DFT results

* (001) CuGe12Si16P3 surface [P1]: DFT (r2SCAN) surface energy per unit area 1.06 J/m²
* TlHo5Te4 [I4/m]: DFT (r2SCAN) modulus of rigidity 36 GPa, Young's modulus E 90 GPa
* SrGa2Te4 [Cccm]: Meep, on r2SCAN+rVV10 with the gap of HSE06 polarization extinction ratio (PER) of the wire grid at 193 nm 21.6 dB, WGP transmission T (λ = 193 nm) 33 %
* In2GeTe [I-42d], temperature: 300: Boltzmann equation in the hybrid HSE06 (remark: k-mesh untested) average κL at 300 K (HSE06, BTE) 5.51 W/(m·K), smallest eigenvalue of κ_lat (HSE06, phonon BTE, T = 300 K) 5.07 W/(m·K), anisotropy factor κ_lat(max)/κ_lat(min) at T = 300 K from the BTE with the HSE06 hybrid functional 1.13
* Ag2Te3 [Fdd2]: r2SCAN+rVV10 magnetic moment 0.00 Bohr magnetons per atom
* Tl2ThTe3 [C2/m]: perturbation theory (r2SCAN) ε_inf specified in the AMSET settings 9.4
* CaCuF4 [I4/mcm]: Boltzmann equation in the hybrid HSE06 (remark: without scattering by spins) lattice thermal conductivity anisotropy κ_max/κ_min at 300 K (HSE06) 1.13, HSE06 lattice thermal conductivity along the least conductive direction at 300 K 3.99 W/(m·K), average κL at 300 K (HSE06, BTE) 4.16 W/(m·K)
* wolframite-type ScTaO4: a fit to the RPA's screening (on r2SCAN's bands) screening wave vector 1.45 Å⁻¹